{"compound": "CoPt2Cu", "space_group": "No. 139", "system": "(100) face, 7.6 Å film", "method": "r2SCAN", "mean nearest-neighbour distance [Å]": 2.613, "film thickness measured between the outermost atomic centers [Å]": 5.843, "smallest interatomic separation [Å]": 2.599}
{"compound": "ScZr8", "space_group": "No. 191", "system": "(10-10) face, 14.9 Å film", "method": "r2SCAN", "mean nearest-neighbour distance [Å]": 2.963, "film thickness measured between the outermost atomic centers [Å]": 12.53, "smallest interatomic separation [Å]": 2.858}
{"compound": "KGeVCl6", "space_group": "No. 149", "system": "(11-20) face, 6.5 Å film", "method": "r2SCAN", "net magnetic moment μ [Bohr magnetons per atom]": 0.2}
{"compound": "AgTl2CrCl6", "space_group": "No. 12", "system": "(010) face, 13.8 Å film", "method": "HISS", "net magnetic moment μ [Bohr magnetons per atom]": 0.3}
{"compound": "S", "space_group": "C2221", "method": "r²SCAN+D3(BJ)", "remark": "doubtful: it relaxed to a cell whose proportions differ from the given one's by over 8%", "average electron effective mass [m0]": 0.64}
{"compound": "NiBiSe", "space_group": "No. 198", "system": "(001) face, 12.3 Å film", "method": "PET-OMat-S (machine-learned potential)", "surface energy per unit area [J m⁻²]": 0.4}
{"compound": "In3AlP2Sb2", "space_group": "No. 6", "system": "Se incorporated on the P sublattice (next to 1 Al and 3 In), 1 in 8", "method": "LDA", "remark": "doubtful: it includes the strain energy of another functional's geometry", "substitutional energy [eV]": 0.2}
{"compound": "Hf2Zr2Co2In5", "space_group": "P2/m", "system": "neutral Zr interstitial, 33-atom cell", "method": "SG4", "electronic density of states near the Fermi level (within about 0.4 eV) [states/eV per atom]": 0.568}